Calculated properties

[r2SCAN] cubic RhPdNiAl [F-43m], neutral Pd-on-Al antisite defect, supercell size: 32 atoms: mean outward relaxation of the nearest neighbours around the defect = 0.081 Å, largest displacement of a host atom = 0.083 Å
[BEEF-vdW] Ca2La2InSnGe4 [P2/m]: average volume per atom = 26.2 A^3/atom